Formula  System  Functional  Remark  Result
amorphous SiO2 with 4.1 OH per 100 Å² of surface  reaction O-H* + MoO2Cl2 → O-MoO2Cl* + HCl at a full inhibitor layer of (diethylamino)trimethylsilane (bound by SiMe3(NEt2) + H* → SiC3H9* + C4H11N; 2.8 per nm²), less one molecule per cell,, 1.45 nm² supercell, gas pressure 10 Pa  transition-state theory on rev-vdW-DF2//r2SCAN+rVV10  not checked against measurements; one patch of a glass that a learned potential made; the slab has a lower form; with estimated vibrations  Arrhenius activation energy for reaction from the adsorbed state (400 °C) 0.75 eV; log k (base 10, k in s⁻¹) for the surface reaction from the adsorbed state at 400 °C 7.6; base-10 logarithm of the reverse rate coefficient in s⁻¹ at 400 °C 9.0; Ea,des of the gaseous product at 400 °C (Arrhenius) 0.35 eV; log10 of the desorption rate constant of the gaseous product in s⁻¹ at 400 °C 12.5; log10 of the reactive sticking coefficient at 400 °C -6.8
amorphous Si3N4 with 4.3×10¹⁴ cm⁻² NH2 and 4.3×10¹⁴ cm⁻² NH  reaction APTES → C9H22NO3Si* + H* (by N-H scission, opening one of the surface's Si-N bonds; APTES = (3-aminopropyl)triethoxysilane), 1.16 nm² supercell, gas pressure 10 Pa  transition-state theory on rev-vdW-DF2//r2SCAN+rVV10  this method missed its lab check on sticking probabilities; crowded by its periodic images; its edge-sharing tetrahedra may be unusually reactive; one patch of a glass that a learned potential made; the slab has a lower form  Arrhenius activation energy for reaction from the adsorbed state (250 °C) 1.18 eV; log k (base 10, k in s⁻¹) for the surface reaction from the adsorbed state at 250 °C 2.5; base-10 logarithm of the reverse rate coefficient in s⁻¹ at 250 °C 3.2; log10 of the forward turnover frequency in s⁻¹ at 250 °C, neglecting the reverse reaction -3.1